Computed values

We ran rev-vdW-DF2 on SiH2 on the Si-terminated (021) facet of TiSi2 in the C49 structure (axis convention a < c < b) and found that its nearest-neighbour distance from adsorbate Si to surface Si is 2.28 angstrom, its d_min(Si–Ti), adsorbate Si to surface Ti is 2.73 angstrom, its d_min(H–Ti), adsorbate H to surface Ti is 1.93 angstrom and its longest Si–H bond in the adsorbed species is 1.63 angstrom.